{"compound": "hexagonal Ca3TeSe2", "space_group": "P6_3/mmc, hexagonal", "method": "the study of doping limits (r²SCAN+rVV10, against HSE06's band edges)", "n-type doping limit below the conduction-band bottom [eV]": -1.06, "p-type doping limit above the valence-band top [eV]": -0.67, "higher doping limit [eV]": -0.67}
{"compound": "monoclinic NaTaOCl4", "space_group": "C2, monoclinic", "method": "r²SCAN+rVV10", "volume [Å³/atom]": 22.2}
{"compound": "orthorhombic Mo4SiB2", "space_group": "Cmmm, orthorhombic", "method": "r2SCAN", "computed band gap [eV]": 0.00}
{"compound": "trigonal K3CaY3Sc6Ni6Bi8Se3", "space_group": "P3m1, trigonal", "method": "r²SCAN+rVV10", "remark": "the magnetic order is undecided", "magnetic moment [μB/atom]": 0.02}
{"compound": "(0001) hexagonal ordered ZrW0.75Mo1.25 surface", "space_group": "P-6m2, hexagonal", "method": "r2SCAN", "surface energy [J/m2]": 2.82}
{"compound": "monoclinic Pb2O3", "space_group": "P2_1/c, monoclinic", "method": "r2SCAN", "formation energy [eV/atom]": -1.10, "experiment": "formation enthalpy = -491.7 kJ/mol (298 K)"}
{"compound": "orthorhombic CsMoTcO7", "space_group": "Pnnm, orthorhombic", "method": "r²SCAN+U+rVV10", "formation energy [eV/atom]": -1.87}
{"compound": "monoclinic Ni4Zn4As4H", "space_group": "Cm, monoclinic", "method": "r2SCAN", "formation energy [eV/atom]": -0.15}
{"compound": "Cs2PbW3O12", "space_group": "P213", "method": "r2SCAN", "formation energy [eV/atom]": -2.15}
{"compound": "rhombohedral MgHf2N3F", "space_group": "R-3m, rhombohedral", "method": "r²SCAN+rVV10", "shear modulus [GPa]": 82, "Young's modulus [GPa]": 212}
{"compound": "monoclinic TiTa2O7", "space_group": "C2/c, monoclinic", "method": "HSE06", "computed band gap [eV]": 3.92}
{"compound": "TaNiPt2", "space_group": "Pmmn", "method": "r2SCAN", "bulk modulus [GPa]": 271}
{"compound": "W(NH3)O3", "space_group": "Pc", "system": "(010) surface", "method": "r²SCAN+rVV10", "surface energy [J/m2]": 0.61}
{"compound": "cubic ordered Mg0.25Hg0.75Te", "space_group": "P-43m, cubic", "method": "HSE06", "computed band gap [eV]": 0.77}
{"compound": "trigonal Sc10C5Sb4HF", "space_group": "P-3m1, trigonal", "method": "r2SCAN", "magnetic moment [μB/atom]": 0.00}
{"compound": "hexagonal CaNi3O6", "space_group": "P6_3/m, hexagonal", "method": "r²SCAN+U+rVV10", "formation energy [eV/atom]": -1.39}